Calculated properties

According to DFT-HSE06, O vacancy decorated with 2 H atoms near the amorphous HfO$_2$/amorphous In$_3$GaZn$_2$O$_8$ interface (2.9 Å into the amorphous In3GaZn2O8 from interface 1) (remark: one site in one model; includes a wider rearrangement of the stack; a lower structure may be missing; not checked against measurements) has a H binding energy, positive when bound, referenced to 2 separate H_i 6.3 Å into a-In$_3$GaZn$_2$O$_8$, E$_F$ at the CBM of a-In$_3$GaZn$_2$O$_8$ of -0.67 eV.